Crystal, Space group, Case, Theory, Remark, Result
HfNb2Sn, P4/mmm, -, r²SCAN, -, plasma frequency 4.15 eV; rms Fermi velocity 4.44 ×10⁵ m/s; resistivity times mean free path 13.7 ×10⁻¹⁶ Ω m²; lowest plasma frequency 4.14 eV; highest plasma frequency 4.18 eV; resistivity times mean free path along best axis 13.3 ×10⁻¹⁶ Ω m²
orthorhombic S4TaW, Cmm2, -, r²SCAN+rVV10, -, unscreened plasma energy of free electrons 2.15 eV; least unscreened plasma energy over polarisations 0.66 eV; lowest plasmon 1.01 eV; width of clear window above plasmon 1.24 eV; sunlight absorbed by an opaque piece 70 %; daylight through a 10 nm film 66 %
orthorhombic AlCu2Se2Te, Cmc2_1, -, r²SCAN, -, volume 23 Å³/atom
tetragonal AgOSc3, I4/mcm, -, r²SCAN, -, interband ε2 (0.5 eV) 29; interband ε2 (0.75 eV) 28; interband ε2 (1 eV) 22; interband ε2 (1.25 eV) 19; interband ε2 (1.5 eV) 19; interband ε2 (2 eV) 16
monoclinic Ca5MgS6, C2/m, -, r²SCAN, -, bulk over shear modulus 1.46; longitudinal sound speed 6.83 km/s; transverse sound speed 4.09 km/s; mean sound speed 4.52 km/s; Debye temperature 479 K; minimum lattice thermal conductivity 1.1 W/(m K)
CsCeSnS4, P21/m, 119Sn Mössbauer spectrum, r²SCAN+rVV10, -, isomer shift against CaSnO3 or SnO2 (Sn) 1.24 mm/s; quadrupole splitting (Sn) 0.49 mm/s; field gradient Vzz (Sn) -5.31 ×10²¹ V/m²; field gradient's asymmetry (Sn) 0.82
orthorhombic La5Mg3, Cmmm, -, r²SCAN, -, plasma frequency 2.58 eV; rms Fermi velocity 2.60 ×10⁵ m/s; resistivity times mean free path 20.9 ×10⁻¹⁶ Ω m²; lowest plasma frequency 2.21 eV; highest plasma frequency 2.77 eV; resistivity times mean free path along best axis 18.6 ×10⁻¹⁶ Ω m²
triclinic FeSn2Y, P-1, -, r²SCAN, -, net moment 0.0 μB/atom
Y2RuIr, P4/mmm, -, r²SCAN, -, permittivity at 633 nm (ε1) -3.6; permittivity at 633 nm (ε2) 9.4
monoclinic LiS2SnTl, C2/m, -, r²SCAN+rVV10 shifted to the HSE06 gap, -, theoretical onset above band gap 0.02 eV; onset of direct absorption at 10 per μm 2.04 eV; direct absorption at 589 nm 12 per μm; efficiency of an ideal solar cell 0.5 μm thick by direct absorption 28.3 %
triclinic C30H24N4O2, P1, -, r²SCAN + spin-orbit coupling, -, valence spin splitting 0.00 meV; conduction spin splitting 0.00 meV
trigonal InMg2Pd3, P-3m1, -, r²SCAN, -, unscreened plasma energy of free electrons 7.29 eV; least unscreened plasma energy over polarisations 7.17 eV; lowest plasmon 13.87 eV; plasmonic quality −ε1/ε2 at 633 nm 1.6; sunlight absorbed by an opaque piece 25 %; daylight through a 10 nm film 53 %
CsCd(NO2)3, R3, -, r²SCAN, -, bulk modulus 35 GPa
cubic copper cobalt sulfide, Fd-3m, -, r²SCAN, "metallic, and in good metals electrons carry most of the heat", electronic thermal conductivity by Wiedemann Franz at 300 K 7.9 W/(m K); bulk over shear modulus 2.62; longitudinal sound speed 6.17 km/s; transverse sound speed 3.10 km/s; mean sound speed 3.48 km/s; Debye temperature 420 K; minimum lattice thermal conductivity 1.1 W/(m K)
monoclinic BiLa2NiO6, P2_1/c, -, r²SCAN+U, -, energy of formation -2.5 eV/atom
trigonal Al12Ca2Cu7, P-3, -, r²SCAN, -, plasma frequency 4.65 eV; rms Fermi velocity 6.70 ×10⁵ m/s; resistivity times mean free path 16.2 ×10⁻¹⁶ Ω m²; lowest plasma frequency 4.15 eV; highest plasma frequency 5.52 eV; resistivity times mean free path along best axis 11.7 ×10⁻¹⁶ Ω m²
triclinic C10H24Cl3CuN, P-1, -, r²SCAN+rVV10 shifted to the HSE06 gap, -, onset of direct absorption at 1 per μm 3.14 eV; theoretical onset above band gap 0.34 eV; onset of direct absorption at 10 per μm 3.16 eV; direct absorption at 589 nm 0.00 per μm; efficiency of an ideal solar cell 0.5 μm thick by direct absorption 2.2 %
monoclinic F6K2Rb3Tl, C2/m, -, r²SCAN, -, energy of formation -2.7 eV/atom
monoclinic Ag2Au4Pd3, C2/m, -, r²SCAN, -, plasma frequency 5.70 eV; rms Fermi velocity 8.44 ×10⁵ m/s; resistivity times mean free path 13.5 ×10⁻¹⁶ Ω m²; lowest plasma frequency 5.23 eV; highest plasma frequency 6.15 eV; resistivity times mean free path along best axis 12.5 ×10⁻¹⁶ Ω m²
monoclinic Hf3MgP4, P2/c, -, r²SCAN, -, energy of formation -1.2 eV/atom
Na2MgRhF8, Cmmm, -, r²SCAN shifted to the HSE06 gap, -, theoretical onset above band gap 0.46 eV; onset of direct absorption at 10 per μm 5.07 eV; direct absorption at 589 nm 0.00 per μm; efficiency of an ideal solar cell 0.5 μm thick by direct absorption 3.3 %
monoclinic tricadmium tellurate, -, -, r²SCAN, -, mean Bader charge (Cd) 1.36 e; mean Bader charge (Te) 3.40 e; mean Bader charge (O) -1.25 e
hexagonal GdN7RaSi4, P6_3mc, -, r²SCAN, -, energy above hull 17 meV/atom; cohesive energy 5.83 eV/atom; density 6.11 g/cm³; formation energy with spin-orbit coupling -1.389 eV/atom
monoclinic lutetium disilicate, P2_1/c, -, r²SCAN shifted to the HSE06 gap, -, onset of direct absorption at 1 per μm 7.18 eV; theoretical onset above band gap 0.49 eV; onset of direct absorption at 10 per μm 8.10 eV; direct absorption at 589 nm 0.00 per μm; efficiency of an ideal solar cell 0.5 μm thick by direct absorption 0.0 %